First-principles data

crystal & space group & system & method & result \\
\hline
MgCd$_{2}$HgS$_{4}$ & I$\bar{4}$2m & -0.5% isotropic strain within the (001) plane & mBEEF & E(ε) − E(0) 0.295 meV per atom; avg. in-plane stress (+ = tension) -0.278 GPa \\
GeSi$_{7}$ & Cm & -2.4% equibiaxial strain in (001), other strain components zero & r2SCAN & E(ε) − E(0) 17.93 meV per atom; avg. in-plane stress (+ = tension) -6.150 GPa \\
2H-SiC & - & +1.2% shear, axes [11$\bar{2}$0] and [1$\bar{1}$00] & GFN1-xTB (tight binding) & E(ε) − E(0) 0.698 meV per atom; shearing stress 1.651 GPa \\
Ti$_{6}$SeO$_{5}$ & P$\bar{6}$2m & -1% isotropic strain within the (10$\bar{1}$0) plane & PBEsol & E(ε) − E(0) 2.934 meV per atom; avg. in-plane stress (+ = tension) -4.590 GPa \\
Rb$_{2}$SCl$_{6}$ & Fm$\bar{3}$m & uniaxially strained by -0.5% along [111] & r2SCAN & E(ε) − E(0) 0.058 meV per atom; uniaxial stress (tension positive) -0.135 GPa \\
wurtzite BP & - & uniaxially strained by -1.6% along [0001] & LDA & E(ε) − E(0) 4.857 meV per atom; uniaxial stress (tension positive) -8.004 GPa \\
FeNi$_{4}$ & Immm & +3% equibiaxial strain in (100), other strain components zero & PET-OMat-S (machine-learned potential) & E(ε) − E(0) 26.00 meV per atom; avg. in-plane stress (+ = tension) 11.74 GPa \\
InGa$_{3}$N$_{3}$As & Cm & +1% isotropic strain within the (010) plane & HISS & E(ε) − E(0) 2.872 meV per atom; avg. in-plane stress (+ = tension) 3.139 GPa \\